Formula & Space group & Case & Theory & Remark & Result & measured \\
\hline
La₂MnSb₄ & P-4m2 & - & LDA & - & DOS near E_F (about ±0.4 eV) 0.460 states/eV per atom; maximum atom-resolved spin moment 3.576 μB & - \\
CdSe₂Sn₂Te & C2/c & C2 configuration, 56% heteroatomic pairs & GGA-PBEsol & - & DOS near E_F (about ±0.4 eV) 0.145 states/eV per atom; configurational energy (Imm2 ordering taken as zero) -5.726 meV atom⁻¹ & - \\
MnPd & C2/m & at a pressure of 12 GPa & GGA-PBEsol & - & DOS near E_F (about ±0.4 eV) 0.824 states/eV per atom; maximum atom-resolved spin moment 3.335 μB & MnPd (P4/mmm) at ambient pressure: ordered moment = 4.4 μB (for Mn, neutron diffraction) \\
N₆Ti₅Zr & P-3m1 & - & GGA-PBEsol & - & DOS near E_F (about ±0.4 eV) 0.410 states/eV per atom & - \\
O₈Ti₃W & C222 & (010)-plane biaxial strain: -1.5% & PW91 & doubtful: the average over energy may be far from the value at the Fermi level itself, and can even change the other way & DOS near E_F (about ±0.4 eV) 0.481 states/eV per atom; spin polarization P close to the Fermi level 52.62 % & - \\
CoLa₂Ni₇Zn₂ & P-6m2 & (0001)-plane biaxial strain: +3%, cell clamped out of plane & GGA-PBEsol & - & DOS near E_F (about ±0.4 eV) 0.934 states/eV per atom; spin polarization P close to the Fermi level -31.51 %; maximum atom-resolved spin moment 1.206 μB; ΔE vs. the undeformed cell 21.61 meV atom⁻¹; mean in-plane stress σ_∥ (positive = tensile) 7.670 GPa & - \\
BiC₂Ta & P3m1 & at the lattice parameters of BiVC₂ & PBE+D3(BJ) & - & DOS near E_F (about ±0.4 eV) 0.339 states/eV per atom & - \\
MnS₂ (manganese disulfide) & Pa-3 & FM spin arrangement & LDA & - & DOS near E_F (about ±0.4 eV) 0.746 states/eV per atom; spin polarization P close to the Fermi level -89.87 %; maximum atom-resolved spin moment 1.037 μB & MnS2 (pyrite, Pa-3): ordered moment = 5 μB (for Mn) \\